First-principles data

According to r2SCAN+rVV10 shifted to the HSE06 gap, MgCd2Br6 [C2/m] has a photon energy hν at the 1 per micron onset of direct absorption of 4.49 eV, a calculated absorption onset energy minus bandgap of 0.25 eV, a photon energy hν at the 10 per micron onset of direct absorption of 5.18 eV, a linear absorption coefficient (direct transitions, 589 nm) of 0.00 per μm and a theoretical maximum power conversion efficiency of a 0.5 μm thick solar cell from direct absorption of 0.0 %.
According to r2SCAN meta-GGA, Mg3AsN [P4/mbm] has an As 4s orbital occupancy per atom of 1.8, a centroid of the occupied As 4s PDOS (E_VBM = 0) of -10.38 eV, an As 4p orbital occupancy per atom of 5.0, a centroid of the occupied As 4p PDOS (E_VBM = 0) of -2.15 eV, a N 2p orbital occupancy per atom of 5.1 and a centroid of the occupied N 2p PDOS (E_VBM = 0) of -2.98 eV.
According to r2SCAN meta-GGA, CaAg2PuS4 (calcium silver plutonium sulfide) [I-4m2] has an atomic volume of 21.8 Å³ per atom.
According to r2SCAN meta-GGA, GdNi4P2 (gadolinium nickel phosphide) [P4_2/mnm] has an average net Bader charge per Gd atom of 1.58 e, an average net Bader charge per Ni atom of 0.01 e and an average net Bader charge per P atom of -0.81 e.